Task: estimate the PBEsol result for the (100) surface of Pu2Ni2Sn (space group P4/mbm) (7.0 Å film) (remark: not the ground state).
Answer: workfunction 3.0 eV

Task: estimate the BEEF-vdW result for Ag$_6$Au$_5$Zn (space group Immm, orthorhombic) (remark: doubtful: it includes the strain energy of another functional's geometry).
Answer: formation energy per atom 0.0 eV per atom